CsRb2Au3Sb2 (R-3m), on the lattice of CsRb2Au3As2 by DD-r2SCANH -> calculated band gap 1.65 eV